Calculated properties

r²SCAN+rVV10 gives Sb3Te7 (C2, No. 5) a volume of 33 Å³ per atom.
r2SCAN gives MnFe2Ge2 (Pmma, No. 51) a volume of 14 Å³ per atom.